Simulation summary

* thermal ALD of Rh on Rh(111) using RhF₆ and (CH₃)₂NNH₂, doses: 10 Pa for 2 s then 100 Pa for 10 s, with 5 s purges: a mean-field microkinetic model on rev-vdW-DF2 (worse than guessing on published processes) (remark: this model missed its lab check; saturation is unsure, as dense layers rebuild the surface; no growth of Rh, with solid RhF3 favoured; that may be false, as this functional puts deposition too far uphill; the outcome rests on a by-product's vapour pressure, which is very unsure) net Rh growth per cycle (100 °C) 0.00 atoms/nm²